{"compound": "CaTm2Se4", "space_group": "Pnma", "system": "(001) surface", "method": "the study of adsorption in HSE06 (starting from r2SCAN's structures)", "adsorption energy of O by HSE06 [eV]": 0.89, "adsorption energy of S by HSE06 [eV]": 0.27, "adsorption energy of O less that of S by HSE06 [eV]": 0.62}